Q: What does harmonic transition-state theory on rev-vdW-DF2 give for the surface reaction NH3_ads → NH2_ads + H_ads on Mo(110) with 7.1 × 10¹⁴ cm⁻² of preadsorbed NH (1.12 nm² of surface per periodic cell) (remark: this method missed its lab check on clean surfaces' barriers; the layer has a lower arrangement that the search missed; counts from the reactant's rearranged layer; the search may have missed a lower arrangement of the layer)?
A: The log10(k_rev/s⁻¹) at 300 °C, per site at unit coverages is 0.6.

Q: What does harmonic transition-state theory on r2SCAN+rVV10//rev-vdW-DF2 give for the reaction RuOF4* + Al* → RuOF3* + AlF* on Ru(0001) (remark: the same calculation in rev-vdW-DF2 missed its lab check on barriers; further bonds break past the saddle)?
A: The log10(k_rev/s⁻¹) at 300 °C, per site at unit coverages is -6.2.